DFT results

crystal; space group; method; K_0 [GPa]
Ir2CoAl3; P-3m1; PBEsol; 227
AcAgOSe; P4/nmm; LDA; 80
BaCaTe2; R-3m; PBEsol; 36
ordered ScTe0.5Se0.5; No. 160; PET-OMat-S (machine-learned potential); 72